## Ca2LaPt2PdGa3 (Amm2), at 3 GPa
r2SCAN meta-GGA results
density of states within about 0.2 eV of the Fermi energy: 0.510 states/eV per atom